Calculations on Y3PdZn3Ge2 (P-62m) with PET-OMat-S (machine-learned potential) yield a mean atomic volume of 19.9 A^3/atom. With HSE06, we obtain for the (010) surface of Ba2IrPdIn4 (Amm2) (4.5 Å film) a calculated energy band gap of 0.00 eV. With BEEF-vdW, we obtain for Al (I4/mmm) a density of states N(E) averaged over approximately E_F ± 0.4 eV of 0.390 states/eV per atom. Calculations on Ti2Al3 (P4/m) with HSE06 yield a density of states N(E) averaged over approximately E_F ± 0.4 eV of 0.422 states/eV per atom. Calculations on LaYAg2 (P4/mmm) with PBEsol yield a density of states N(E) averaged over approximately E_F ± 0.2 eV of 0.902 states/eV per atom and an average Fermi velocity of 3.894 10⁵ m/s. Calculations on a (010) surface slab of Al2BAs3 (roughly 11 angstroms thick, using the ordered phase's crystallographic axes) with mBEEF yield a VBM depth below vacuum of 5.04 eV. With PBEsol, we obtain for a (100)-oriented surface of Ba2Au (I4/mcm) (slab thickness = 3.9 Å) a density of states N(E) averaged over approximately E_F ± 0.2 eV of 0.842 states/eV per atom. Calculations on a neutral barium vacancy defect in BaSeS (Cmcm) (30-atom host supercell, chemical potentials taken from the elemental phases) with r²SCAN+D4 (remark: doubtful: it includes the strain energy of another functional's geometry) yield a defect formation energy of 6.10 eV. Calculations on Cs2ZnSbH (P21/m) with r2SCAN yield an enthalpy of formation of -0.45 eV/atom. Calculations on NiSn (P63/mmc) with PBEsol yield a density of states N(E) averaged over approximately E_F ± 0.2 eV of 0.514 states/eV per atom and an average Fermi velocity of 7.023 10⁵ m/s. With GW (G₀W₀@r²SCAN), we obtain for PbZnTe2 (P3m1) a calculated energy band gap of 0.92 eV. With vdW-DF2, we obtain for a (110)-oriented surface of Fe5Al4Si (P4/mmm) (slab thickness = 4.0 Å) a magnetization M of 0.82 Bohr magnetons per atom. With HSE06+D3(BJ), we obtain for an arsenic dopant on a selenium site (next to 1 Ti and 2 Zr) in ZrTiSe4 (P2/m) (on 1 of 16 sublattice sites) a density of states N(E) averaged over approximately E_F ± 0.4 eV of 0.179 states/eV per atom. With r2SCAN, we obtain for neutral antisite indium on the zinc sublattice in AgZn4In (F-43m) (supercell of 24 atoms) (remark: doubtful) a density of states N(E) averaged over approximately E_F ± 0.4 eV of 0.321 states/eV per atom. Calculations on neutral antisite cadmium on the mercury sublattice (site 1 of 3) in MgCdHg6S8 (P-42m) (supercell of 32 atoms) with HSE06 yield an average outward displacement of the defect's nearest neighbors of -0.014 Å and a largest atomic shift in the host crystal of 0.014 Å. With r2SCAN, we obtain for a (100)-oriented surface of MgNi2P2 (I4/mmm) (slab thickness = 9.6 Å) a mean NN distance of 2.297 Å, a slab thickness between the outermost nuclei of 7.918 Å and a smallest interatomic separation of 2.160 Å. Calculations on a two-dimensional (2D) nanosheet of PtTeSe4 (C2/m) (1-layer) with rVV10 yield an enthalpy of formation of 0.00 eV/atom. Calculations on NiIn2 (Fddd) with HSE12 yield a calculated energy band gap of 0.00 eV. Calculations on a (100)-oriented surface of GaAl4P2As3 (I-4m2) (slab thickness = 7.9 Å) with LDA yield a calculated energy band gap of 1.12 eV. With r2SCAN, we obtain for ScHf4N5 (R-3m) a length of lattice vector a of 3.196 Å and a lattice constant c of 39.13 Å. With r²SCAN+SOC, we obtain for a tantalum dopant on a niobium site in TiNb2Sn (P42/mmc) (on 1 of 16 sublattice sites) a density of states N(E) averaged over approximately E_F ± 0.4 eV of 1.169 states/eV per atom. Calculations on a two-dimensional (2D) nanosheet of TaOI2 (C2/m) (number of layers: 2) with r²SCAN+rVV10 yield a calculated lowest direct band-gap energy E_dir of 1.314 eV. Calculations on Hf2N2O (I4/mmm) with r2SCAN yield a length of lattice vector a of 3.981 Å and a lattice constant c of 10.82 Å. With r2SCAN, we obtain for Cl substituting for S (site 1 of 2) in MgCu2SiS3Se (Cm) (1 in 15) a M_tot per cell of 1 Bohr magnetons and a largest single-site spin moment (m_max) of 0.263 Bohr magnetons. With PBEsol, we obtain for a (110)-oriented surface of CaSc4Ga5 (P4/mmm) (slab thickness = 4.8 Å) a calculated energy band gap of 0.00 eV. Calculations on a neutral manganese vacancy defect in TaNbMoMn (F-43m) (32-atom host supercell, chemical potentials taken from the elemental phases) with PBEsol yield a defect formation energy of 3.10 eV. With PBEsol, we obtain for Fe2Co3Ni2 (C2/m) a density of states N(E) averaged over approximately E_F ± 0.2 eV of 0.920 states/eV per atom, a near-E_F spin polarization of -58.35 %, a Voigt–Reuss–Hill shear modulus of 101.9 GPa, a Hill-averaged Young's modulus of 266.0 GPa, a largest single-site spin moment (m_max) of 2.571 Bohr magnetons and a Poisson's ratio (Voigt–Reuss–Hill average) of 0.305. With DD-RSH-CAM, we obtain for an aluminum dopant on a scandium site in ScAgZrSe4 (Imma) (on 1 of 4 sublattice sites) a calculated max. energy gap near E_F of 1.218 eV and a calculated ε(lowest unoccupied) − ε(highest occupied) of 1.218 eV. Calculations on a niobium dopant on a titanium site (site 4 of 4) in Ti8CN4 (P-4m2) (on 1 of 16 sublattice sites) with r2SCAN yield a density of states N(E) averaged over approximately E_F ± 0.4 eV of 0.524 states/eV per atom. Calculations on SnGeSTe (Pm) with LDA yield a harmonic average of the effective mass of holes over crystal directions of 0.248 mₑ. With HSE12, we obtain for In4AlN5 (I-4m2) a conduction-band effective mass of 0.13 mₑ. Calculations on Ga4AlP3As2 (F222) with r2SCAN yield a conduction-band effective mass of 0.31 mₑ.